Calculated properties

[SevenNet-0 (machine-learned potential)] BiMgRb (space group P4/nmm): lowest optical phonon at the zone centre (negative if imaginary) = 44.90 cm⁻¹
[rVV10] ScHfTe4 (space group P2/m): lowest optical phonon at the zone centre (negative if imaginary) = 65.87 cm⁻¹
[PET-OMat-S (machine-learned potential)] MgRbSbBr₆ (space group P312): lowest optical phonon at the zone centre (negative if imaginary) = 28.67 cm⁻¹
[DFT (PBEsol)] Fe₅Cr₂ (space group I4/mmm): lowest optical phonon at the zone centre (negative if imaginary) = -70.52 cm⁻¹
[DFT (PBEsol)] In₃PAs₂ (space group I-4m2): lowest optical phonon at the zone centre (negative if imaginary) = 48.91 cm⁻¹
[DFT (PBEsol)] BiSnGa (space group I4mm): lowest optical phonon at the zone centre (negative if imaginary) = 35.23 cm⁻¹
[DFT (PBEsol)] Sn₄CuPd₂ (space group R-3m): lowest optical phonon at the zone centre (negative if imaginary) = 52.99 cm⁻¹
[DFT (PBEsol)] TiHf₂Mg₃N₆ (space group C2/m): lowest optical phonon at the zone centre (negative if imaginary) = -163.7 cm⁻¹
[DFT (PBEsol)] InCdRbCl₆ (space group P312): lowest optical phonon at the zone centre (negative if imaginary) = 46.09 cm⁻¹
[DFT (PBEsol)] Pt5Ag (space group Cmmm): lowest optical phonon at the zone centre (negative if imaginary) = 101.6 cm⁻¹
[MACE-MPA-0 (machine-learned potential)] AlIn₃ScN₅ (space group Imm2): lowest optical phonon at the zone centre (negative if imaginary) = 79.09 cm⁻¹
[DFT (PBEsol)] Rh₅NbMg₄ (space group P4/mmm): lowest optical phonon at the zone centre (negative if imaginary) = 64.99 cm⁻¹
[MACE-MPA-0 (machine-learned potential)] Rh3Al4 (space group R-3m): lowest optical phonon at the zone centre (negative if imaginary) = 121.5 cm⁻¹
[DFT (PBEsol)] Ra2TeF2 (space group I4/mmm): lowest optical phonon at the zone centre (negative if imaginary) = 60.26 cm⁻¹
[DFT (PBEsol)] TiPSe (space group Immm): lowest optical phonon at the zone centre (negative if imaginary) = 137.9 cm⁻¹
[PET-MAD-S 1.6 (machine-learned potential)] RbSnTe2S (space group P-1): lowest optical phonon at the zone centre (negative if imaginary) = 33.92 cm⁻¹
[DFT (PBEsol)] Ag₄HfSc (space group P4/mmm): lowest optical phonon at the zone centre (negative if imaginary) = 88.04 cm⁻¹
[DFT (PBEsol)] ScPd6Sn2 (space group P-62m): lowest optical phonon at the zone centre (negative if imaginary) = 51.28 cm⁻¹
[PET-OMat-S (machine-learned potential)] SnBa₅S₆ (space group C2/m): lowest optical phonon at the zone centre (negative if imaginary) = -46.31 cm⁻¹
[DFT (PBEsol)] Zn2InSb2 (space group P-3m1): lowest optical phonon at the zone centre (negative if imaginary) = 38.40 cm⁻¹
[DFT (PBEsol)] GaAg₃Sr (space group I4mm): lowest optical phonon at the zone centre (negative if imaginary) = 11.67 cm⁻¹
[DFT (PBEsol)] Cu₂Pd₃W (space group P4/mmm): lowest optical phonon at the zone centre (negative if imaginary) = 81.85 cm⁻¹
[DFT (PBEsol)] Hf6Fe5Co (space group Immm): lowest optical phonon at the zone centre (negative if imaginary) = 82.19 cm⁻¹
[DFT (PBEsol)] Zn₃Ni₄Ge (space group I4/mmm): lowest optical phonon at the zone centre (negative if imaginary) = 146.3 cm⁻¹